First-principles data

AlAuNb (space group Cmcm)
functional: r2SCAN
enthalpy of formation: -0.40 eV/atom

bismuth sesquioxide (space group I$\bar{4}$3d), spin-paired calculation
functional: r2SCAN
enthalpy of formation: -1.12 eV/atom
expt.: Bi2O3 (P21/c): formation enthalpy = -573.9 kJ/mol

La2ReO5 (space group C2/m)
functional: r2SCAN
enthalpy of formation: -3.05 eV/atom

As$_{2}$SO$_{6}$ (space group P2$_{1}$2$_{1}$2)
functional: r²SCAN+rVV10
enthalpy of formation: -1.33 eV/atom
expt.: As2SO6 (phase not stated): formation enthalpy = -1194.3 kJ/mol, or -1.3754 eV/atom (298.15 K)

AlCdKSb$_{2}$ (space group Cmme)
functional: r²SCAN+rVV10
enthalpy of formation: -0.38 eV/atom

LiBeP (space group P4/nmm)
functional: r2SCAN
enthalpy of formation: -0.67 eV/atom

Fe$_{4}$MgAs$_{2}$ (space group P4$_{2}$/mnm)
functional: r2SCAN
enthalpy of formation: -0.08 eV/atom

LuAuO2 (space group R-3m)
functional: PBE
enthalpy of formation: -2.19 eV/atom

HfOs$_{2}$Ge (space group Fm$\bar{3}$m), spin-paired calculation
functional: r2SCAN
enthalpy of formation: -0.31 eV/atom

La$_{3}$Sb$_{2}$Te (space group Immm)
functional: r2SCAN
enthalpy of formation: -1.68 eV/atom

ilmenite-type VCuO$_{3}$ (space group R$\bar{3}$)
functional: r²SCAN+rVV10
enthalpy of formation: -1.97 eV/atom

MnKCl$_{2}$F$_{2}$ (space group C2/m)
functional: r2SCAN
enthalpy of formation: -2.33 eV/atom

V$_{2}$MnHgO$_{6}$ (space group I4$_{1}$/amd)
functional: r²SCAN+U
enthalpy of formation: -2.02 eV/atom

Cr2W2N5 (space group I4/mmm)
functional: r2SCAN
enthalpy of formation: -0.57 eV/atom

CaNa$_{2}$O$_{2}$ (space group Pbcn)
functional: r2SCAN
enthalpy of formation: -1.96 eV/atom

β-silver gallate
functional: r2SCAN
enthalpy of formation: -1.33 eV/atom

Hg$_{4}$O$_{2}$BrF (space group C2)
functional: r²SCAN+rVV10
enthalpy of formation: -0.66 eV/atom

AuFe$_{2}$NaKO$_{3}$ (space group C2)
functional: r2SCAN
enthalpy of formation: -1.17 eV/atom

TiScRbO$_{4}$ (space group R$\bar{3}$)
functional: r²SCAN+rVV10
enthalpy of formation: -3.24 eV/atom

caesium hexafluorotantalate (space group R$\bar{3}$)
functional: PBE0
enthalpy of formation: -3.44 eV/atom

CsPbBiBr6 (space group P-1)
functional: r²SCAN+rVV10
enthalpy of formation: -1.18 eV/atom

EuSeO3 (space group P21/m)
functional: r2SCAN
enthalpy of formation: -1.99 eV/atom

Gd$_{3}$NaN$_{2}$F$_{4}$ (space group P$\bar{3}$m1)
functional: PBE
enthalpy of formation: -2.68 eV/atom

CaNiO3 (space group Pnma)
functional: r2SCAN
enthalpy of formation: -1.82 eV/atom